clean Si(001)-(2×1) terminated by a layer of P, neutral Sb atom on Si's site, cell area 2.36 nm² by RPBE//r2SCAN+rVV10 (remark: r2SCAN+rVV10 missed its lab check; a carrier lies partly on the slab's underside; a state is metallic, and so sensitive to the k-mesh; includes a rearrangement of the surface) → ΔE$_{seg}$, 9th-to-3rd-layer under-row site, negative = favorable 0.22 eV
bare diamond(001)-2×1, neutral Sn atom on C's site, 1.01 nm² supercell by HSE06-D3(BJ)//r2SCAN+rVV10 (remark: r2SCAN+rVV10 missed its lab check; includes a rearrangement of the surface; its electronic state is in doubt) → E(layer 3, under a dimer row) − E(layer 9) -2.53 eV, E$_{seg}$, 9th → 4th layer, between dimer rows (negative if favorable) -3.06 eV, ΔE$_{seg}$ (L9 → L6), <0 favourable -0.20 eV